formula & case & theory & remark & result \\
\hline
the reaction CHCHCHCHCCH2C* → CHCCHCHCCH2C* + H* on Ir(100) & - & rev-vdW-DF2 & - & C-H bond length in the transition state (breaking bond) 1.35 angstrom; imaginary frequency of the transition state (magnitude, rigid slab) 322 cm^-1; net Bader charge of the adsorbate at the transition state -0.75 e; ZPVE correction to the forward barrier height -0.04 eV \\
H elimination from adsorbed Rh(hfac)(CO)$_{2}$, Rh(hfac)(CO)$_{2}$* → Rh(CF$_{3}$C(O)CC(CF$_{3}$)O)(CO)$_{2}$* + H*, on Rh(211) at an B precoverage of 11.2 nm⁻² & 1.78 nm² cell, hfac: hexafluoroacetylacetonate & rev-vdW-DF2 & the surface itself rearranges & C-H bond length in the transition state (breaking bond) 1.76 angstrom; imaginary frequency of the transition state (magnitude, rigid slab) 794 cm^-1; net Bader charge of the adsorbate at the transition state -1.57 e; ZPVE correction to the forward barrier height -0.16 eV \\
reaction Ru(acac)2(CO)$_{2}$* → Ru(CH$_{3}$C(O)CHC(CH$_{2}$)O)(acac)(CO)$_{2}$* + H* on Ru(0001) precovered with 4.4 C$_{2}$H$_{5}$ per nm² & 1.59 nm² cell, acac: acetylacetonate & rev-vdW-DF2 & the layer rearranges into a higher form than its reference, and a lower one may exist; the search may have missed a lower arrangement of the layer & C-H bond length in the transition state (breaking bond) 1.41 angstrom; imaginary frequency of the transition state (magnitude, rigid slab) 751 cm^-1; net Bader charge of the adsorbate at the transition state -1.21 e \\
CH$_{3}$CH(CH$_{3}$)CH$_{3}$* → CH$_{3}$CH(CH$_{2}$)CH$_{3}$* + H* step on a θ-CuAl$_{2}$(101) slab with mixed Al/Cu termination & - & rev-vdW-DF2 & - & C-H bond length in the transition state (breaking bond) 1.63 angstrom; imaginary frequency of the transition state (magnitude, rigid slab) 947 cm^-1; net Bader charge of the adsorbate at the transition state -0.56 e; ZPVE correction to the forward barrier height -0.18 eV \\